atomic F adsorbed on bare cubic TaN(100), distorted, at an adsorbate coverage of 0.65 per square nanometre | rev-vdW-DF2 (remark: distant slab atoms move, so it may depend on the cell's size; the thin slab distorts; the surface is metastable, as it has a lower form) | shortest interfacial F-Ta bond, adsorbate F to substrate Ta: 1.93 Å